alpha-quartz SiO2, As_Si–C_O center, charge 0, spin 1/2, about C1 symmetry, nucleus: C with 1 O at 1.35 Å, 1 Si at 1.85 Å and 1 As at 1.89 Å, part of the defect and with the most spin by HSE06 => isotropic ¹³C hyperfine coupling a 84.7 MHz, axial ¹³C hyperfine coupling b (A∥ = a + 2b) 67.2 MHz, net spin on the atom (in its Voronoi cell) 0.723 electrons, net s spin on the atom (in its PAW sphere) 0.024 electrons, net p spin on the atom (in its PAW sphere) 0.358 electrons